At the HSE level, Ag2HgSnSe2S2 [C2] shows a calculated bandgap of 0.70 eV.